DFT results

* Cl⁻ formation from gaseous GaF₂Cl by electron-induced ion-pair dissociation, leaving GaF₂⁺: CCSD(T)//ωB97X-D3(BJ) (remark: not checked against measurements) thermodynamic threshold (T = 0 K) 9.88 eV
* Si (Fd-3m) with Sb on 0.781% of the Si sites (3.9×10²⁰ cm⁻³), periodic array of neutral dopants, at the undoped r2SCAN lattice, no spin-orbit coupling: TASK on r2SCAN geometries (remark: the same calculation in HSE06 missed its lab check) rigid-band conductivity effective mass of the pure host at the same free-electron density 0.318 m_e, unscreened Drude plasma frequency of the pure host with equivalent rigid-band electron doping 1.30 eV
* amorphous oxide with a metal composition of In:Ga:Zn = 1:3:6, O atom (bonded to 2 In and 1 Zn; 3.19 Å from the defect) at interstitial H (charge +1; as a hydroxyl; nearest metals Ga at 2.4 Å, In at 2.6 Å, In at 2.6 Å, Zn at 2.7 Å and Zn at 2.9 Å): r2SCAN (remark: not checked against measurements; a learned potential made the glass; without the cell's charged background, about 0.2 eV higher per unit of positive charge; with the core hole its sign may differ) O 1s binding energy shift without final-state effects, relative to the O average in the defect-free film -0.36 eV, initial-state chemical shift of the O 1s XPS binding energy from the same atom's defect-free value 0.08 eV
* Si (001) (clean, 2x1, top 3 layers Ge), reaction SiH3CH3(g) → SiH2CH3* + H* (dissociative adsorption) at the two atoms of one dimer (bare Ge and bare Ge), surface supercell of 2.36 nm²: rev-vdW-DF2//r2SCAN+rVV10 (remark: not checked against measurements) reactant adsorption energy (negative if bound) -0.38 eV, energy of reaction, from isolated reactants to product -1.22 eV
* amorphous oxide with a metal composition of In:Ga:Zn = 2:2:1, O atom (bonded to 3 Ga at 1.88 to 1.91 Å), quenched sample no. 1, free of defects: r2SCAN with semicore states (remark: such values missed their lab check; a learned potential made the glass) oxygen-17 quadrupolar coupling C_Q 5.80 MHz
* amorphous oxide with a metal composition of In:Ga:Zn = 2:1:1, Zn atom (neighbours O at 1.87, 1.93 and 1.96 Å; nearest metal Zn at 3.13 Å; 2.93 Å from the defect) at interstitial H (charge +1; as a hydroxyl; nearest metals Zn at 2.3 Å, Ga at 2.4 Å, Zn at 2.9 Å, Zn at 3.0 Å and In at 3.0 Å): LAK on r2SCAN geometries (remark: such values missed their lab check; a learned potential made the glass; the structure isn't a minimum in HSE06) QCC C_Q for Zn-67 51.4 MHz, ηQ 0.25
* wurtzite GaN (P63mc), K on Ga's site, net spin 1 μB at charge -1 and 0 μB at charge -2: DD-r2SCAN (remark: such values missed their lab check) free-to-bound emission linewidth at 0 K (electron capture in charge state -1) 0.42 eV, emission linewidth at 0 K for hole capture by the -2 charge state 0.38 eV
* triclinic HfZrO₄ (hafnium zirconate) (P1̄), Zn substitutional on Zr, ordered phase of the alloy: r2SCAN d_min(Zn–O), q = 0 2.00 Å, Zn off-site displacement, q = 0 0.30 Å, d_min(Zn–O), q = -1 2.00 Å, Zn off-site displacement, q = -1 0.22 Å
* bare monoclinic HfO2(-111), etch step CHF3(g) → CF2 (near the surface, with no covalent bond to it) + F (on 1 Hf) + H (on 1 O) (CHF3 breaking its C-F bond), 1.31 nm² cell: ωB97M-V//r2SCAN+rVV10 (remark: not checked against measurements; a lower path may exist) activation energy Ea, referenced to the adsorbed state 1.21 eV, ETS relative to the separated reactants 0.44 eV, reverse activation barrier, Ea,rev 0.38 eV, max_(i<j) (Ej − Ei) along the reaction path 1.21 eV
* methylated amorphous SiO₂ with 2.8 Si-CH₃/nm² and 1.4 OH/nm² (model of SiOCH), reaction O-H* + Ru(EtCp)2 → O-Ru(EtCp)* + EtCpH (Ru(EtCp)2 = bis(ethylcyclopentadienyl)ruthenium) at a full inhibitor layer of (dimethylamino)dimethyl(3,3,3-trifluoropropyl)silane (bound by SiMe2(C2H4CF3)(NMe2) + H* → SiC5H10F3* + C2H7N; 0.7 per nm²), cell footprint 1.45 nm², gas pressure set to 10 Pa: transition-state theory on ωB97M-V//r2SCAN+rVV10 (remark: not checked against measurements; an unconfirmed saddle; includes a rearrangement of the surface; one patch of a glass that a learned potential made; the slab may have a lower form; with estimated vibrations) common logarithm of the net per-site reaction rate in s⁻¹ at 150 °C, competition from other reactions ignored -25.6, common logarithm of the net per-site reaction rate in s⁻¹ at 250 °C, competition from other reactions ignored -20.8, common logarithm of the net per-site reaction rate in s⁻¹ at 350 °C, competition from other reactions ignored -17.7
* C interstitial at SiO₂/4H-SiC interfaces on the two polar faces, 6.8 Å into 4H-SiC from interface 1 (Si-face (0001), SiO₂/4H-SiC), 1 C + 2 Si bonds at q = +2, 1 C + 3 Si bonds at q = -2: r2SCAN (remark: one site in one model; a lower state of another sort isn't counted; the same calculation in HSE06 missed its lab check) Fermi level above the 4H-SiC VBM at which charge states +2 and +1 have equal formation energy 0.62 eV
* heavily tellurium-doped GaAs (F-43m, 1.4×10²¹ dopant atoms/cm³ on 6.25% of the arsenic sites), neutral dopants arranged periodically, fixed undoped r2SCAN cell, without spin-orbit interaction: HSE06 on r2SCAN geometries (remark: not checked against measurements; the sampled k-points may miss some valleys) Fermi energy measured from the bottom of the conduction band in the dopant-free host with as many added electrons and a uniform neutralizing background 0.833 eV